Simulation summary

rhombohedral CoGe (cobalt germanide) (R-3m) by DFT (LDA) → D(E) averaged from about 0.4 eV below to about 0.4 eV above EF 0.786 states/eV per atom, spin polarisation near the Fermi level -31.28 %, largest single-site spin moment (m_max) 0.623 μB
rhombohedral RbNaHg2Br6 (rubidium sodium mercury bromide) (R-3), (11-20) surface plane, 10.7 Å film by DFT (PBEsol) → electron affinity χ 4.1 eV
tetragonal HgK2GeSe4 (I-42m), sulfur dopant on a selenium site (S_Se), 1 in 16 by r2SCAN+D3(BJ)+SOC (remark: doubtful: it includes the strain energy of another functional's geometry) → energy of substitution -0.2 eV
monoclinic BaScAuTe3 (barium scandium gold telluride) (P2_1/m), (0 0 1) surface plane, 9.6 Å film by HSEsol → calculated energy band gap 1.4 eV